Crystal; Symmetry; Method; AFQMC cohesive energy [eV/atom]; Relative correlation contribution to the cohesive energy [%]
Ca2MoO5; C2; AFQMC on cohesion (with the RPA's size correction); 5.68; 45